Computed values

K2SiCl6 (Fm-3m)
functional: DFT (r2SCAN)
remark: doubtful
hole eff. mass (directional harmonic avg.): 1.442 m_0

AuIr2Cr3Zr6 (No. 65)
functional: SevenNet-0 (machine-learned potential)
Voigt–Reuss–Hill shear modulus: 49.17 GPa
Young's modulus E in the Hill approximation: 136.0 GPa
Poisson's ratio (Voigt–Reuss–Hill average): 0.383
speed of sound (longitudinal, polycrystalline): 5.088 km s⁻¹
transverse wave speed cT in a polycrystalline solid: 2.217 km s⁻¹
Debye temperature (elastic): 285.7 K

Al4PAs3 (No. 25), -3% uniaxial strain along [001]
functional: DFT-PBEsol
mean atomic volume: 22.1 Å3/atom

Zn6CoSr (No. 123)
functional: PET-OMat-S (machine-learned potential)
mean atomic volume: 18.6 Å3/atom

PbSnHg2As4 (No. 121), on the lattice of Hg2SnGeAs4
functional: DFT-PBEsol
calculated band gap Eg: 0.00 eV

chalcopyrite silver indium selenide (No. 122)
functional: DFT (r2SCAN)
formation energy: -0.54 eV atom⁻¹
measured: formation enthalpy = -241.8 kJ/mol

ScLiRb2F6 (No. 225), on the lattice of Rb2LiGaF6
functional: N12
total (electronic + ionic) dielectric constant: 8.1

Y2ZrP3 (I4/mmm), +1% biaxial strain in the (001) plane
functional: PET-OMat-S (machine-learned potential)
lowest optical-branch frequency at the BZ center (negative for an imaginary mode): 101.4 cm-1